Formula & System & Theory & Remark & Quadrupole coupling C_Q of ⁶⁷Zn [MHz] \\
\hline
amorphous phase of InGaZnO$_{4}$ (270 K/ps quench) & Zn atom (bonded to 4 O; 3.28 Å from the defect) at an O vacancy (charge 0; the missing O was bonded to 2 In and 2 Zn; nearest metals In at 1.4 Å, Zn at 2.0 Å, Zn at 2.0 Å, Zn at 3.3 Å and Ga at 3.3 Å) & HSE06 on r²SCAN geometries & such values missed their lab check; a learned potential made the glass; the structure isn't a minimum in HSE06; includes a lasting rearrangement of the glass & -15.3 \\